First-principles data

ZrTi2VSi4 (space group Pmmm, No. 47)
functional: RPBE
volume: 15 Å³ per atom